DFT results

Crystal & Symmetry & Case & Theory & Remark & Result \\
\hline
YSc₂In₂N₅ & Imm2 & - & PET-OMat-S (machine-learned potential) & without LO-TO splitting & highest optical phonon frequency at Γ 577 cm^-1 \\
RbPbSbCl6 & P312 & at 1 GPa & PBEsol+D3 & - & atomic volume 31.0 Å3/atom \\
Ti₃Mo₃Ge₂Si & P6̄2m & [0001] axis strained by +2%, remaining dimensions unchanged & r²SCAN & - & average nearest-neighbor distance 2.571 angstrom; shortest Ge–X distance (X in the first shell) 2.629 angstrom; d_max from Ge to its first coordination shell 2.745 angstrom \\
In2CO & R-3m & - & r²SCAN & without LO-TO splitting & highest optical phonon frequency at Γ 547 cm^-1 \\
barium digermanide & I4₁/amd & cell parameters taken from BaSi₂ & r²SCAN & - & resistivity ρ at 300 K 81.3 μΩ·cm \\
CsIrSe₂ & P6₃/mmc & - & B3LYP & without LO-TO splitting & highest optical phonon frequency at Γ 210 cm^-1 \\
SnSi₄Ge₂C & Cm & - & GFN1-xTB (tight binding) & without LO-TO splitting & highest optical phonon frequency at Γ 620 cm^-1 \\
SrCaNBr & R-3m & on the lattice of SrCaNI & r²SCAN & without LO-TO splitting & highest optical phonon frequency at Γ 434 cm^-1 \\
BaSrPdZn & R3m & - & optB86b-vdW & - & E_form -0.45 eV atom⁻¹ \\
Mg₂SnZn₂O₅ & R3m & - & PBEsol & - & atomic volume 12.9 Å3/atom \\
RbLuTe₂ & P6₃/mmc & - & PBEsol & - & single-crystal elastic constant C13 18.58 GPa; single-crystal elastic constant C33 54.98 GPa; single-crystal elastic constant C44 19.81 GPa; ν (Hill average) 0.250; longitudinal wave speed cL in a polycrystal 2.994 km/s; S-wave velocity of the polycrystalline material 1.730 km/s \\
In₅As₃SO₂ & Pmm2 & uniaxial [100] strain of -1.6% & PBEsol+D3 & - & calculated band-gap energy 0.00 eV \\
Sn₂Pb₃Si₃ & Cmm2 & +0.5% isotropic strain within the (001) plane & PET-MAD-S 1.6 (machine-learned potential) & without LO-TO splitting & highest optical phonon frequency at Γ 392 cm^-1 \\
ordered In₀.₅Al₀.₅O & Pna2₁ & - & LDA & - & calculated minimum direct band gap 2.131 eV \\
Hg4Zn2SeTe5 & Cm & - & r²SCAN & - & E_form -0.31 eV atom⁻¹ \\
MgY₃N & Pm3̄m & -1.5% isotropic strain within the (001) plane & optB86b-vdW & - & E(ε) − E(0) 5.246 meV/atom; half-trace of the in-plane stress tensor (compression negative) -2.495 GPa \\